Calculated properties

Compound; Symmetry; Case; Theory; Remark; Volume [A^3/atom]
Zr₃P₄; I4̄3d, no. 220; -; SevenNet-l3i5 (machine-learned potential); -; 17.6
HgB₂GeO₆; R3̄, no. 148; -; PBEsol; -; 10.1
Fe₇Al₂; P3̄m1, no. 164; pressurized to 2.5 GPa; MEAM (force field); -; 11.8
SbGaF₆; R3̄, no. 148; -; PBEsol; -; 14.7
Ti₄CN; I4̄m2, no. 119; -; r2SCAN; -; 13.0
MnPb₄; Fmmm, no. 69; under biaxial strain of -1% in the (001) plane; PBEsol; not the ground state; 27.5
AlMoN2; P-3m1; -; MACE-MPA-0 (machine-learned potential); -; 9.4
CaCoNiSi₂; P4₂/mmc, no. 131; -; r2SCAN; -; 14.9
Ni₅FeCo₄; P4/mmm, no. 123; -; PBEsol; -; 10.7
Pd2CuSn; P4/mmm; -; optB88-vdW; -; 16.3
Cd₃Pb₂Se₅; Imm2, no. 44; -; PBEsol; -; 31.7
InAsS4; I-4; -; PBEsol; -; 25.1